Calculated properties

[r²SCAN] monoclinic LaCoGeSi in P2_1/m: PDOS(EF) of lanthanum 5d orbitals per eV per atom of La = 0.43, PDOS(EF) of lanthanum 4f orbitals per eV per atom of La = 0.081, PDOS(EF) of cobalt 3d orbitals per eV per atom of Co = 0.68, PDOS(EF) of germanium 4s orbitals per eV per atom of Ge = 0.037, PDOS(EF) of germanium 4p orbitals per eV per atom of Ge = 0.21, PDOS(EF) of silicon 3p orbitals per eV per atom of Si = 0.23
[r²SCAN] orthorhombic MnFe in Pmmn: PDOS(EF) of manganese 3d orbitals per eV per atom of Mn = 0.28, PDOS(EF) of iron 3d orbitals per eV per atom of Fe = 0.35
[r²SCAN] orthorhombic SrAu2Zn5 in Immm: PDOS(EF) of strontium 4d orbitals per eV per atom of Sr = 0.68, PDOS(EF) of gold 5d orbitals per eV per atom of Au = 0.061, PDOS(EF) of zinc 3d orbitals per eV per atom of Zn = 0.006
[r²SCAN] YMgSn in Pnma: PDOS(EF) of yttrium 4d orbitals per eV per atom of Y = 0.99, PDOS(EF) of tin 5s orbitals per eV per atom of Sn = 0.011, PDOS(EF) of tin 5p orbitals per eV per atom of Sn = 0.12
[r²SCAN] tetragonal BaRu2Si2 in I4/mmm: PDOS(EF) of barium 5d orbitals per eV per atom of Ba = 0.31, PDOS(EF) of ruthenium 4d orbitals per eV per atom of Ru = 0.41, PDOS(EF) of silicon 3p orbitals per eV per atom of Si = 0.19
[r²SCAN] orthorhombic Pd3Ag5 in Cmmm: PDOS(EF) of palladium 4d orbitals per eV per atom of Pd = 0.26, PDOS(EF) of silver 4d orbitals per eV per atom of Ag = 0.051
[r²SCAN] triclinic Ce4Mo4Al7C3 in P-1: PDOS(EF) of cerium 5d orbitals per eV per atom of Ce = 0.46, PDOS(EF) of cerium 4f orbitals per eV per atom of Ce = 1.51, PDOS(EF) of molybdenum 4d orbitals per eV per atom of Mo = 0.84, PDOS(EF) of aluminum 3p orbitals per eV per atom of Al = 0.21, PDOS(EF) of carbon 2p orbitals per eV per atom of C = 0.11
[r²SCAN] tetragonal TbCr2Si2 in I4/mmm: PDOS(EF) of terbium 5d orbitals per eV per atom of Tb = 0.41, PDOS(EF) of chromium 3d orbitals per eV per atom of Cr = 0.55, PDOS(EF) of silicon 3p orbitals per eV per atom of Si = 0.20
[r²SCAN] monoclinic Pd2Au3Sn2 in C2/m: PDOS(EF) of palladium 4d orbitals per eV per atom of Pd = 0.21, PDOS(EF) of gold 5d orbitals per eV per atom of Au = 0.088, PDOS(EF) of tin 5s orbitals per eV per atom of Sn = 0.13, PDOS(EF) of tin 5p orbitals per eV per atom of Sn = 0.36
[r²SCAN] orthorhombic NbRhPt3 in Cmcm: PDOS(EF) of niobium 4d orbitals per eV per atom of Nb = 0.42, PDOS(EF) of rhodium 4d orbitals per eV per atom of Rh = 1.30, PDOS(EF) of platinum 5d orbitals per eV per atom of Pt = 0.69
[r²SCAN] LaRuH5 in P21/m: PDOS(EF) of lanthanum 5d orbitals per eV per atom of La = 0.43, PDOS(EF) of lanthanum 4f orbitals per eV per atom of La = 0.063, PDOS(EF) of ruthenium 4d orbitals per eV per atom of Ru = 0.57, PDOS(EF) of hydrogen 1s orbitals per eV per atom of H = 0.021
[r2SCAN+U] orthorhombic La2FeO5 in Pnma: PDOS(EF) of lanthanum 5d orbitals per eV per atom of La = 0.007, PDOS(EF) of lanthanum 4f orbitals per eV per atom of La = 0.006, PDOS(EF) of iron 3d orbitals per eV per atom of Fe = 0.11, PDOS(EF) of oxygen 2p orbitals per eV per atom of O = 0.11
[r²SCAN] cubic ordered YSe0.75S0.25 in Pm-3m: PDOS(EF) of yttrium 4d orbitals per eV per atom of Y = 0.81, PDOS(EF) of selenium 4p orbitals per eV per atom of Se = 0.077, PDOS(EF) of sulfur 3p orbitals per eV per atom of S = 0.082
[r²SCAN] rhombohedral Ba2Au6AlBi in R-3m: PDOS(EF) of barium 5d orbitals per eV per atom of Ba = 0.42, PDOS(EF) of gold 5d orbitals per eV per atom of Au = 0.060, PDOS(EF) of aluminum 3p orbitals per eV per atom of Al = 0.43, PDOS(EF) of bismuth 6s orbitals per eV per atom of Bi = 0.043, PDOS(EF) of bismuth 6p orbitals per eV per atom of Bi = 0.54
[r²SCAN] Pt5Cu2In in Pbam: PDOS(EF) of platinum 5d orbitals per eV per atom of Pt = 0.55, PDOS(EF) of copper 3d orbitals per eV per atom of Cu = 0.24, PDOS(EF) of indium 5s orbitals per eV per atom of In = 0.054, PDOS(EF) of indium 5p orbitals per eV per atom of In = 0.29
[r²SCAN] triclinic Mg2Pd8Pt3 in P-1: PDOS(EF) of palladium 4d orbitals per eV per atom of Pd = 1.31, PDOS(EF) of platinum 5d orbitals per eV per atom of Pt = 1.46